Calculated properties

HSE06+D3(BJ) gives an O vacancy near the interface of amorphous HfO2 on one-layer WSe2 (distance to interface 1 = 4.6 Å, in a-HfO2, Hf coordination number 4) (remark: one site in one model; one charge is only metastable; a lower structure may be missing; this method missed its lab check; includes rebonding) a vertical level above valence band of monolayer WSe2 (charge +1 to +2) of 0.25 eV, a relaxation energy after the vertical transition (charge +1 to +2) of 1.66 eV and a mass-weighted displacement ΔQ between the charge states (+2/+1) of 15.6 amu^½ Å.